DFT results

vanadium nitride (P-6m2), silicon diffusion by exchange with a vacancy, substituting for N, as a complex with a vacant N site / RPBE on r²SCAN geometries (remark: not checked against measurements; a structure wasn't relaxed in its final electronic state) / solute-vacancy binding energy (positive if they attract): 0.49 eV
rhodium aluminide (Pm-3m), niobium diffusion by exchange with a vacancy, substituting for Al, as a complex with a vacant Al site / PBEsol on r²SCAN geometries (remark: not checked against measurements) / solute-vacancy binding energy (positive if they attract): 0.19 eV
iridium oxide (P42/mnm), tin diffusion by exchange with a vacancy, substituting for Ir, as a complex with a vacant Ir site / optB86b-vdW on r²SCAN geometries (remark: not checked against measurements; a structure wasn't relaxed in its final electronic state) / solute-vacancy binding energy (positive if they attract): 0.03 eV
dinickel silicide (Pnma), tungsten diffusion by exchange with a vacancy, replacing nickel, paired with a nickel vacancy, b the shortest and c the longest axis / optB86b-vdW on r²SCAN geometries (remark: not checked against measurements) / solute-vacancy binding energy (positive if they attract): 0.15 eV